DFT results

## α-cristobalite SiO2(101) with 4.9 single silanols per nm², reaction O-H* + Hf(MeCp)2Me(OMe) → O-Hf(MeCp)Me(OMe)* + MeCpH (first ligand exchange), 1.63 nm² cell
rev-vdW-DF2//r2SCAN+rVV10 results
remark: r2SCAN+rVV10 missed its lab check on barriers
transition-state energy relative to the adsorbed state: 1.22 eV
transition-state energy relative to the separated reactants: 0.18 eV
activation energy of the reverse reaction starting from the adsorbed products: 0.81 eV
energetic span of the reaction path, desorption included (largest rise from any state to a later one): 1.22 eV

## Si(100)-(2×1):H with one H on each dimer atom, etch step (*Ge)(*Si)(*SiH)SiF + HF(g) + H2O(g) → (*Ge)(*Si)SiF2 + *SiH2 + H2O(g) (HF breaking the Si-Si dimer bond, with H2O as the proton's relay; Ge in place of one of the site's Si neighbours), 1.18 nm² cell
r2SCAN+rVV10 results
remark: this method missed its lab check on barriers
ΔE‡ relative to the adsorbed state: 1.00 eV
transition-state energy relative to the separated reactants: 0.17 eV
Ea,rev (from the adsorbed products): 1.99 eV